Compound, Symmetry, System, Functional, Density of states N(E) averaged over approximately E_F ± 0.4 eV [states/eV per atom]
rhombohedral Hf4InTe8, R-3m, "neutral interstitial In, 26 atoms per supercell", r²SCAN, 0.396